DFT results

Calculations on neutral hafnium on the titanium site (Hf_Ti) in tetragonal HfTiFe2Ir2Ga2 in #115 (32-atom cell) with DFT (r2SCAN) yield a N(E) within ~0.4 eV of EF of 0.220 states/eV per atom.